A (0001)-oriented surface of Co3PtNi3 (P63/m) (8.2-Å-thick slab) was studied in r²SCAN+rVV10, where its workfunction equals 5.05 eV.

A (001)-oriented surface of HfTi2Sb (Cmcm) (7.8-Å-thick slab) was studied in r²SCAN+D3(BJ)-ATM, where its surface formation energy equals 2.10 J/m².

A (100)-oriented surface of Y2HfGa2 (P4/mbm) (7.3-Å-thick slab) was studied in v2-sregTM, where its workfunction equals 3.07 eV.

Within r2SCAN meta-GGA, a (010)-oriented surface of LiSrAs (Pnma) (11.2-Å-thick slab) is found to have a conduction band minimum below the vacuum level of 1.72 eV.

Within r²SCAN+rVV10, substitutional As on the Sb site (AsSb) in Sn2Sb2Se5 (P-3m1) (1-in-8 replacement) is found to have a calculated largest energy gap near the Fermi level of 0.320 eV and a calculated energy separation between the highest filled and lowest empty states of 0.320 eV.

A (11-20)-oriented surface of CsGaBiH (P3m1) (13.6-Å-thick slab) was studied in DFT (PBEsol), where its IP equals 3.65 eV.

Within r2SCAN meta-GGA, a (100)-oriented surface of LaZnAs2 (P4/nmm) (6.1-Å-thick slab) is found to have a surface formation energy of 0.74 J/m².

The (001) surface of CrRu3 (Pmmn) (4.6 Å film) was studied in DFT (PBEsol), where its mean density of states in a window of roughly ±0.2 eV centred on EF equals 1.306 states/eV per atom.